Q: What does r2SCAN give for a neutral tantalum-site vacancy (V_{Ta}) in tetragonal TaCo2Ni (space group P4/mmm, #123) (32 atoms per supercell)?
A: The mean radial displacement of the defect's first coordination shell (positive outward) is -0.056 Å and the largest displacement of a host atom is 0.076 Å.

Q: What does PBEsol give for a neutral S vacancy (next to 1 Cr, 1 Mg and 2 Mn) in Mg2CrMn3S8 (space group R-3m) (28-atom cell)?
A: The mean radial displacement of the defect's first coordination shell (positive outward) is -0.099 Å and the largest displacement of a host atom is 0.573 Å.

Q: What does r2SCAN give for a neutral nickel-site vacancy (V_{Ni}) (next to 2 Fe and 10 Ni) in tetragonal FeNi7 (space group I4/mmm, #139) (32 atoms per supercell)?
A: The mean radial displacement of the defect's first coordination shell (positive outward) is -0.025 Å and the largest displacement of a host atom is 0.072 Å.

Q: What does HSE06 give for a neutral titanium-on-aluminum antisite (Ti_{Al}) (site 2 of 2) in orthorhombic Al4TiGeO10 (space group Amm2, #38) (48 atoms per supercell)?
A: The mean radial displacement of the defect's first coordination shell (positive outward) is 0.097 Å and the largest displacement of a host atom is 0.136 Å.

Task: estimate the PBEsol result for a neutral P-on-Al antisite (site 1 of 2) in Ga3Al3PAs5 (space group Pmm2) (24-atom cell).
Answer: mean radial displacement of the defect's first coordination shell (positive outward) 0.038 Å and largest displacement of a host atom 0.058 Å

Q: What does r2SCAN give for a neutral nickel-site vacancy (V_{Ni}) in cubic LuNi4Cd (space group F-43m, #216) (24 atoms per supercell)?
A: The mean radial displacement of the defect's first coordination shell (positive outward) is 0.011 Å and the largest displacement of a host atom is 0.028 Å.

Task: estimate the r2SCAN result for a neutral zinc-site vacancy (V_{Zn}) (site 2 of 3) in rhombohedral Be3CdZn3S7 (space group R3m, #160) (42 atoms per supercell).
Answer: mean radial displacement of the defect's first coordination shell (positive outward) -0.081 Å and largest displacement of a host atom 0.132 Å

Task: estimate the PBEsol result for a neutral aluminum-on-cerium antisite (Al_{Ce}) in tetragonal CePdAl3 (25 atoms per supercell).
Answer: mean radial displacement of the defect's first coordination shell (positive outward) 0.004 Å and largest displacement of a host atom 0.232 Å

Task: estimate the r²SCAN+D3(BJ) result for a neutral selenium-on-tantalum antisite (Se_{Ta}) (site 3 of 3) in rhombohedral Ta3MoS7Se (space group R3m, #160) (36 atoms per supercell).
Answer: mean radial displacement of the defect's first coordination shell (positive outward) 0.164 Å and largest displacement of a host atom 0.204 Å

Q: What does r2SCAN give for a neutral oxygen-site vacancy (V_{O}) (site 4 of 4) in orthorhombic W2ReO9 (space group Cmmm, #65) (24 atoms per supercell)?
A: The mean radial displacement of the defect's first coordination shell (positive outward) is 0.084 Å and the largest displacement of a host atom is 0.236 Å.

Q: What does PBEsol give for a neutral yttrium-site vacancy (V_{Y}) in trigonal InYAl2N4 (space group P3m1, #156) (biaxial ε_∥ = +3%, (0001) plane in the ordered lattice's basis, cell size 32 atoms)?
A: The mean radial displacement of the defect's first coordination shell (positive outward) is 0.265 Å and the largest displacement of a host atom is 1.098 Å.

Task: estimate the r2SCAN result for a neutral niobium-site vacancy (V_{Nb}) in cubic Rb2NbCl6 (space group Fm-3m, #225) (36 atoms per supercell).
Answer: mean radial displacement of the defect's first coordination shell (positive outward) 0.341 Å and largest displacement of a host atom 0.499 Å

Q: What does r2SCAN give for a neutral aluminum-site vacancy (V_{Al}) (site 1 of 2) in rhombohedral ordered Ga0.75Al0.25As (space group R3m, #160) (48 atoms per supercell)?
A: The mean radial displacement of the defect's first coordination shell (positive outward) is -0.193 Å and the largest displacement of a host atom is 0.210 Å.

Task: estimate the r2SCAN result for a neutral niobium-on-tantalum antisite (Nb_{Ta}) (next to 8 Ta) in tetragonal TiTa5Nb2 (space group I4/mmm, #139) (32 atoms per supercell).
Answer: mean radial displacement of the defect's first coordination shell (positive outward) -0.011 Å and largest displacement of a host atom 0.035 Å

Q: What does r2SCAN give for a neutral hafnium-on-niobium antisite (Hf_{Nb}) (site 2 of 5) in monoclinic HfNb11 (space group C2/m, #12) (36 atoms per supercell)?
A: The mean radial displacement of the defect's first coordination shell (positive outward) is 0.087 Å and the largest displacement of a host atom is 0.131 Å.

Task: estimate the r2SCAN result for a neutral Au-on-Cd antisite in CsAuCdSe2 (space group C2/m) (30-atom cell).
Answer: mean radial displacement of the defect's first coordination shell (positive outward) -0.038 Å and largest displacement of a host atom 0.146 Å

Q: What does r2SCAN give for a neutral lanthanum-on-gallium antisite (La_{Ga}) in rhombohedral La2Ir3Ga (space group R-3m, #166) (24 atoms per supercell)?
A: The mean radial displacement of the defect's first coordination shell (positive outward) is 0.113 Å and the largest displacement of a host atom is 0.119 Å.

Task: estimate the r2SCAN result for a neutral sulfur-site vacancy (V_{S}) in rhombohedral Sc2SbS (space group R3m, #160) (28 atoms per supercell).
Answer: mean radial displacement of the defect's first coordination shell (positive outward) 0.066 Å and largest displacement of a host atom 0.078 Å

Q: What does r2SCAN give for a neutral Te vacancy (site 2 of 2) in Sc2Te3 (space group C2/m) (30-atom cell)?
A: The mean radial displacement of the defect's first coordination shell (positive outward) is 0.296 Å and the largest displacement of a host atom is 0.336 Å.

Task: estimate the r2SCAN result for a neutral indium-on-silver antisite (In_{Ag}) in hexagonal Au3Ag2In (space group P-6m2, #187) (24 atoms per supercell).
Answer: mean radial displacement of the defect's first coordination shell (positive outward) 0.033 Å and largest displacement of a host atom 0.074 Å

Task: estimate the r2SCAN result for a neutral nitrogen-site vacancy (V_{N}) in tetragonal Al3BN2P2 (space group P-4m2, #115) (64 atoms per supercell).
Answer: mean radial displacement of the defect's first coordination shell (positive outward) 0.006 Å and largest displacement of a host atom 0.115 Å

Q: What does r2SCAN give for a neutral indium-on-titanium antisite (In_{Ti}) in tetragonal ordered Zr0.8Ti0.2In (space group P4/mmm, #123) (40 atoms per supercell)?
A: The mean radial displacement of the defect's first coordination shell (positive outward) is 0.058 Å and the largest displacement of a host atom is 0.135 Å.

Task: estimate the PBEsol result for a neutral gallium-on-iron antisite (Ga_{Fe}) (next to 4 Fe and 4 Ni) in inverse Heusler Fe2NiGa (32 atoms per supercell).
Answer: mean radial displacement of the defect's first coordination shell (positive outward) 0.001 Å and largest displacement of a host atom 0.035 Å

Q: What does r2SCAN give for a neutral gallium-site vacancy (V_{Ga}) (site 4 of 4) in monoclinic ordered In0.375Ga0.625P0.25As0.75 (space group C2, #5) (32 atoms per supercell)?
A: The mean radial displacement of the defect's first coordination shell (positive outward) is -0.090 Å and the largest displacement of a host atom is 0.333 Å.

Task: estimate the r²SCAN+rVV10 result for a neutral nitrogen-site vacancy (V_{N}) in monoclinic NiC2N2S2 (space group C2/m, #12) (42 atoms per supercell).
Answer: mean radial displacement of the defect's first coordination shell (positive outward) -1.155 Å and largest displacement of a host atom 1.325 Å

Task: estimate the r2SCAN result for a neutral strontium-on-tantalum antisite (Sr_{Ta}) in tetragonal SrTaIr (space group P4/nmm, #129) (24 atoms per supercell).
Answer: mean radial displacement of the defect's first coordination shell (positive outward) 0.230 Å and largest displacement of a host atom 0.234 Å

Task: estimate the r2SCAN result for a neutral arsenic-site vacancy (V_{As}) (site 1 of 3) in orthorhombic Ga3PAs2 (space group C222, #21) (24 atoms per supercell).
Answer: mean radial displacement of the defect's first coordination shell (positive outward) -0.159 Å and largest displacement of a host atom 0.651 Å

Q: What does r2SCAN give for a neutral indium-site vacancy (V_{In}) (next to 12 Sr) in monoclinic Sr7In3O2 (space group P2/m, #10) (24 atoms per supercell)?
A: The mean radial displacement of the defect's first coordination shell (positive outward) is 0.067 Å and the largest displacement of a host atom is 0.163 Å.

Q: What does r2SCAN give for a neutral Na vacancy in NaAlH4 (space group I41/a) (60-atom cell)?
A: The mean radial displacement of the defect's first coordination shell (positive outward) is 0.081 Å and the largest displacement of a host atom is 0.157 Å.

Q: What does r2SCAN give for a neutral Ga-on-Li antisite in LiRh4GaO8 (space group F-43m) (56-atom cell)?
A: The mean radial displacement of the defect's first coordination shell (positive outward) is -0.125 Å and the largest displacement of a host atom is 0.125 Å.

Task: estimate the r2SCAN result for a neutral As vacancy in In3GaN2As2 (space group Amm2) (32-atom cell).
Answer: mean radial displacement of the defect's first coordination shell (positive outward) -0.267 Å and largest displacement of a host atom 0.435 Å

Task: estimate the r2SCAN result for a neutral titanium-on-aluminum antisite (Ti_{Al}) in rhombohedral Ti3Mo3Al2 (space group R32, #155) (32 atoms per supercell).
Answer: mean radial displacement of the defect's first coordination shell (positive outward) 0.007 Å and largest displacement of a host atom 0.047 Å